Calculated properties

| crystal | system | theory | remark | result |
|---|---|---|---|---|
| α-cristobalite SiO2(101) with 4.9 single silanols per nm² | etch step (*NH)Si(CH3)3 + HF(g) → *NH2 + SiF(CH3)3(g) (HF breaking the last Si-N back bond), 1.63 nm² cell | transition-state theory on RPBE//r2SCAN+rVV10 | r2SCAN+rVV10 missed its lab check on barriers; a higher saddle may lie on the way; the saddle covers only a later part of the step | log₁₀[r(1 Torr, 25 °C)/s⁻¹] for reaction from the gas phase (r per free site) -3.8; log₁₀[r(1 Torr, 250 °C)/s⁻¹] for reaction from the gas phase (r per free site) -1.6; log₁₀[r(1 Torr, 600 °C)/s⁻¹] for reaction from the gas phase (r per free site) -0.3; log10 of the elementary-step rate constant in s⁻¹ from the adsorbed state at T = 25 °C 0.9; log10 of the elementary-step rate constant in s⁻¹ from the adsorbed state at T = 250 °C 5.9; log10 of the elementary-step rate constant in s⁻¹ from the adsorbed state at T = 600 °C 8.6 |
| Ge(100)-(2×1):I with one I per dimer atom | etch step (*Ge)2(*GeI)GeI + H2O(g) → (*Ge)2(*GeI)Ge(OH) + HI(g) (H2O replacing I), simulation cell of 1.28 nm² | transition-state theory on r2SCAN+rVV10 | this method missed its lab check on barriers | log₁₀[r(1 Torr, 25 °C)/s⁻¹] for reaction from the gas phase (r per free site) -11.7; log₁₀[r(1 Torr, 250 °C)/s⁻¹] for reaction from the gas phase (r per free site) -6.1; log₁₀[r(1 Torr, 600 °C)/s⁻¹] for reaction from the gas phase (r per free site) -2.9; log10 of the elementary-step rate constant in s⁻¹ from the adsorbed state at T = 25 °C -6.1; log10 of the elementary-step rate constant in s⁻¹ from the adsorbed state at T = 250 °C 1.5; log10 of the elementary-step rate constant in s⁻¹ from the adsorbed state at T = 600 °C 5.5 |
| hydroxylated α-Al$_{2}$O$_{3}$(0001) surface bearing 15.3 bridging OH per nm² | reaction O-SiH(NMe2)2* + H2O → O-SiH(NMe2)(OH)* + HNMe2 (co-reactant's ligand exchange; following O-H* + SiH(NMe2)3 → O-SiH(NMe2)2* + HNMe2; the grafted Si is bonded to one O of the surface), in-plane supercell area of 1.37 nm² | transition-state theory on rev-vdW-DF2//r2SCAN+rVV10 | r2SCAN+rVV10 missed its lab check on barriers; a higher saddle may lie on the way | log10 of the pseudo-first-order rate constant (s⁻¹) for reaction of a free site with the gas at 1 Torr and 100 °C -14.3; log10 of the pseudo-first-order rate constant (s⁻¹) for reaction of a free site with the gas at 1 Torr and 200 °C -10.9; log10 of the pseudo-first-order rate constant (s⁻¹) for reaction of a free site with the gas at 1 Torr and 300 °C -8.7; log10 of the pseudo-first-order rate constant (s⁻¹) for reaction of a free site with the gas at 1 Torr and 400 °C -7.1; log10 surface reaction rate constant (s⁻¹, from the adsorbed state, 100 °C) -12.2; log10 surface reaction rate constant (s⁻¹, from the adsorbed state, 200 °C) -7.1 |
| Si(110), with one H on each top Si atom | etch step (*Si)(*SiH)Si(OH)2 + H2O(g) → (*SiH)Si(OH)3 + *SiH (H2O breaking the Si-Si back bond; once the site has reacted with 1 H2O), 1.25 nm² cell | transition-state theory on rev-vdW-DF2//r2SCAN+rVV10 | r2SCAN+rVV10 missed its lab check on barriers | log₁₀[r(1 Torr, 25 °C)/s⁻¹] for reaction from the gas phase (r per free site) -8.8; log₁₀[r(1 Torr, 250 °C)/s⁻¹] for reaction from the gas phase (r per free site) -3.8; log₁₀[r(1 Torr, 600 °C)/s⁻¹] for reaction from the gas phase (r per free site) -1.0; log10 of the elementary-step rate constant in s⁻¹ from the adsorbed state at T = 25 °C -5.6; log10 of the elementary-step rate constant in s⁻¹ from the adsorbed state at T = 250 °C 2.4; log10 of the elementary-step rate constant in s⁻¹ from the adsorbed state at T = 600 °C 6.6 |